CdHgZn2Te4 in Cm was studied in PBEsol, where its me* equals 0.04 m_e.
La2 S1 Se2 in Immm, #71 was studied in r2SCAN, where its me* equals 0.70 m_e.
Within PBEsol, Ba1 S2 Se4 Sr5 in Cm, #8 (remark: doubtful) is found to have a me* of 0.39 m_e.
ordered In0.5Al0.25Ga0.25Se in P1, #1 was studied in PBEsol, where its me* equals 0.24 m_e.